The point defect Sc_Si in diamond cubic Si [Fd-3m, cubic] (1×10²⁰ cm⁻³ defects in the +1 charge state, Sc displaced from the lattice site on relaxation, without phonon–carrier scattering) was studied in r2SCAN + T-matrix and Boltzmann transport (remark: this method missed its lab check on dopants that give free carriers; rough, as its electronic state depends on the k-points; rough, as an atom is too loosely held to be harmonic; sensitive to a small gap between the defect's levels), where its lattice thermal conductivity at 300 K with a boundary scattering length of 20 nm equals 11.7 W/m·K, its lattice thermal conductivity at 300 K with a boundary scattering length of 100 nm equals 20.3 W/m·K and its lattice thermal conductivity at 300 K with a boundary scattering length of 1000 nm equals 28.5 W/m·K.
the Pb + Bi system (two neutral atoms in free space) (lowest-lying state found, measured from the free-atom dissociation limit) was studied in scalar-relativistic LDA (remark: not checked against measurements; lacks spin-orbit coupling, which matters here), where its two-body interaction energy at 2 Å separation equals 3.010 eV, its two-body interaction energy at 2.2 Å separation equals -0.945 eV, its two-body interaction energy at 2.4 Å separation equals -2.506 eV and its two-body interaction energy at 2.6 Å separation equals -3.101 eV.